DFT results

With DFT-PBEsol, we obtain for Nb6NiPt (Pm-3) a lowest optical phonon at the zone centre (negative if imaginary) of 93.61 cm⁻¹.
Calculations on Ni2AuAgIn2 (Amm2, No. 38) with DFT-PBEsol yield a volume of 17.8 Å³/atom.